DFT results

wurtzite mercury(II) telluride | DFT-LDA | frequency of the lowest Γ-point optical mode (negative values denote imaginary frequencies): 17.13 cm-1
trigonal Rh3Si2 (P-3m1, no. 164), +2% (0001) biaxial strain, out-of-plane dimension fixed | MACE-MPA-0 (machine-learned potential) | frequency of the lowest Γ-point optical mode (negative values denote imaginary frequencies): 157.2 cm-1
NaBiS2 (R-3m) | DFT (PBE) | frequency of the lowest Γ-point optical mode (negative values denote imaginary frequencies): 80.91 cm-1
rhombohedral ordered Ge0.7Si0.3 (R3m, no. 160) | Tersoff (force field) | frequency of the lowest Γ-point optical mode (negative values denote imaginary frequencies): 61.92 cm-1
Ge9Si (R3m) | DFT (PBEsol) | frequency of the lowest Γ-point optical mode (negative values denote imaginary frequencies): 45.31 cm-1
CaCd2P2 (P-3m1), on the lattice of CaCd2As2 | r2SCAN meta-GGA | frequency of the lowest Γ-point optical mode (negative values denote imaginary frequencies): 70.53 cm-1
orthorhombic YSc2Ga2N5 (Imm2, no. 44), in the unit cell of YSc2In2N5 | DFT-LDA | frequency of the lowest Γ-point optical mode (negative values denote imaginary frequencies): -202.4 cm-1
rhombohedral germanium(II) telluride, +2.4% [0001] uniaxial strain, lateral dimensions fixed | PET-MAD-S 1.6 (machine-learned potential) | frequency of the lowest Γ-point optical mode (negative values denote imaginary frequencies): 117.0 cm-1
ZrTiS2Se2 (P3m1) | MACE-MPA-0+D3(BJ) (machine-learned potential) | frequency of the lowest Γ-point optical mode (negative values denote imaginary frequencies): 30.08 cm-1
cubic MgPb3 (Pm-3m, no. 221) | DFT (PBEsol) | frequency of the lowest Γ-point optical mode (negative values denote imaginary frequencies): 40.47 cm-1
tetragonal LiBeAs (P4/nmm, no. 129), (110) in-plane biaxial strain of +0.75% | PBEsol+D3(BJ) | frequency of the lowest Γ-point optical mode (negative values denote imaginary frequencies): 111.7 cm-1
SiSSe, two-dimensional (2D) nanosheet, in the unit cell of GeSSe | DFT (PBE) | frequency of the lowest Γ-point optical mode (negative values denote imaginary frequencies): 161.1 cm-1
rhombohedral Hf2Nb2N3 (R3m, no. 160) | PET-OMat-S (machine-learned potential) | frequency of the lowest Γ-point optical mode (negative values denote imaginary frequencies): 62.44 cm-1
cubic perovskite strontium tin oxide | DFT (PBE) | frequency of the lowest Γ-point optical mode (negative values denote imaginary frequencies): 54.82 cm-1 | average ε∞: 4.423 | direction-averaged n(0): 2.103 | optical anisotropy Δn (ne − no): 0.000
hexagonal NbWB4 (P-6m2, no. 187) | PET-OMat-S (machine-learned potential) | frequency of the lowest Γ-point optical mode (negative values denote imaginary frequencies): 102.0 cm-1
KCdSb (P4/nmm), +0.75% uniaxial strain along [110] | AM05 (remark: doubtful) | frequency of the lowest Γ-point optical mode (negative values denote imaginary frequencies): 36.75 cm-1
orthorhombic ordered Hf0.5Zr0.5O2 (Cmmm, no. 65), sheared by +4.5% between the [100] and [010] axes | SevenNet-l3i5+D3(BJ) (machine-learned potential) | frequency of the lowest Γ-point optical mode (negative values denote imaginary frequencies): 109.3 cm-1
trigonal GaAl2As3 (P3m1, no. 156) | DFT (PBEsol) | frequency of the lowest Γ-point optical mode (negative values denote imaginary frequencies): 41.98 cm-1
rhombohedral MgNi4S6 (R-3, no. 148) | DFT (PBEsol) | frequency of the lowest Γ-point optical mode (negative values denote imaginary frequencies): 125.3 cm-1
MgIn (P4/mmm), +2% biaxial strain in the (110) plane, other dimensions held | AM05 | frequency of the lowest Γ-point optical mode (negative values denote imaginary frequencies): 128.7 cm-1
orthorhombic sodium metaniobate (Amm2, no. 38) | DFT (PBEsol) | frequency of the lowest Γ-point optical mode (negative values denote imaginary frequencies): 54.13 cm-1
orthorhombic CoZnSn8 (C222, no. 21) | PET-OMat-S (machine-learned potential) | frequency of the lowest Γ-point optical mode (negative values denote imaginary frequencies): 38.16 cm-1
wurtzite InAs (P63mc) | rSCAN | frequency of the lowest Γ-point optical mode (negative values denote imaginary frequencies): 42.66 cm-1
rhombohedral ordered Ga0.5Al0.5Sb (R3m, no. 160), uniaxial [0001] strain of -0.75% | SevenNet-l3i5 (machine-learned potential) | frequency of the lowest Γ-point optical mode (negative values denote imaginary frequencies): 42.64 cm-1
rhombohedral ordered Mg0.5Zn0.5GeO3 (R3, no. 146) | PET-OMAD-S (machine-learned potential) | frequency of the lowest Γ-point optical mode (negative values denote imaginary frequencies): 130.6 cm-1
orthorhombic TiNbGe4 (Amm2, no. 38) | PET-OMAD-S (machine-learned potential) | frequency of the lowest Γ-point optical mode (negative values denote imaginary frequencies): 90.33 cm-1
Cs5RbI6 (P2/m) | DFT (PBE) | frequency of the lowest Γ-point optical mode (negative values denote imaginary frequencies): 22.18 cm-1
hexagonal LaAl3C3 (P6_3/mmc, no. 194) | PET-MAD-S 1.6 (machine-learned potential) | frequency of the lowest Γ-point optical mode (negative values denote imaginary frequencies): -94.58 cm-1
MoS2, sheet | PET-MAD-S 1.6 (machine-learned potential) | frequency of the lowest Γ-point optical mode (negative values denote imaginary frequencies): 260.4 cm-1
orthorhombic ordered Mg0.75Zn0.25O (Pmmm, no. 47), uniaxial [100] strain of -2% | DFT (PBEsol) | frequency of the lowest Γ-point optical mode (negative values denote imaginary frequencies): 159.2 cm-1 | average ε∞: 3.606
chalcopyrite CGSe, +1% [110] uniaxial strain, lateral dimensions fixed | DFT (PBEsol) | frequency of the lowest Γ-point optical mode (negative values denote imaginary frequencies): 63.86 cm-1
rhombohedral lutetium orthoaluminate (R-3c, no. 167) | MACE-MPA-0 (machine-learned potential) | frequency of the lowest Γ-point optical mode (negative values denote imaginary frequencies): -47.16 cm-1